Calculated properties

Zr4NiPtGe2Si2 (space group Cm) was studied in DFT (r2SCAN), where its compression modulus equals 162 GPa.
Within DFT (r2SCAN), Be3HgTe3S (space group R3m) is found to have a compression modulus of 58 GPa.